Computed values

Compound, Space group, System, measured, Functional, Remark, Result
trigonal InSiCN, "P3m1, no. 156", -, -, MVS, -, CBM effective mass 0.25 m0
tetragonal rubidium sodium copper oxide (RbNa2CuO2), "I4/mmm, no. 139", -, -, AM05, -, CBM effective mass 0.65 m0
tetragonal indium copper oxide (In2CuO4), "I4/mmm, no. 139", -, -, TM, -, density of states N(E) averaged over approximately EF ± 0.2 eV 0.205 states/eV per atom
orthorhombic cobalt boride (CoB), "Pnma, no. 62", under biaxial strain of +0.8% in the (001) plane, -, r2SCAN, without LO-TO splitting, ω_max(Γ) 716 cm^-1
orthorhombic TaW5 intermetallic, "Cmmm, no. 65", -, -, MS1, doubtful: it includes the strain energy of another functional's geometry, formation energy from the elements -0.07 eV atom⁻¹
tetragonal MoPt3Al2 intermetallic, "P4/mmm, no. 123", at the lattice parameters of MoRu3Al2, -, PBEsol, -, density of states N(E) averaged over approximately EF ± 0.2 eV 0.742 states/eV per atom; spin polarisation near the Fermi level 5.51 %; largest on-site spin moment 0.122 μB
cubic Hf3N4, -, -, "band gap 1.8 eV (cubic Th3P4 type, nearly direct; spectroscopy combined with theory, soft X-ray spectroscopy)", evGW0@r2SCAN, -, calculated smallest direct gap 1.531 eV
trigonal RbLiGeF6, "P312, no. 149", applied [0001]–[1-100] shear of +1.2%, -, PBEsol, -, total energy per atom referenced to zero strain 0.098 meV atom⁻¹; shear stress τ 0.168 GPa
Mg2AuIn, Cmmm, -, -, r2SCAN, -, formation energy from the elements -0.32 eV atom⁻¹
trigonal potassium lithium iridium bromide (K2LiIrBr6), "P-3m1, no. 164", -, -, rev-vdW-DF2, -, formation energy from the elements -1.36 eV atom⁻¹
orthorhombic hafnium oxide (Hf2O), "Pnnm, no. 58", -, -, HSE12s, -, density of states N(E) averaged over approximately EF ± 0.2 eV 0.199 states/eV per atom
tetragonal beryllium zinc selenide (BeZnSe2), "P-4m2, no. 115", -2% strain applied along the [001] axis, -, SOGGA, -, volume per atom 19.3 Å³/atom
orthorhombic gallium aluminum phosphide (Ga2AlP3), "Cmc2_1, no. 36", -, -, HISS, -, calculated bandgap 2.63 eV
rhombohedral ScGeSbTe4, "R3m, no. 160", under biaxial strain of +1.5% in the (0001) plane, -, r2SCAN+SOC, -, calculated bandgap 0.00 eV
orthorhombic francium copper bromide (Fr4CuBr3), "Cmmm, no. 65", -, -, r2SCAN, -, lowest zone-center optical phonon frequency (negative if imaginary) 17.13 cm^-1
monoclinic Be2Zn2SeS3, "C2, no. 5", -, -, BEEF-vdW, -, hole eff. mass (directional harmonic avg.) 0.443 m0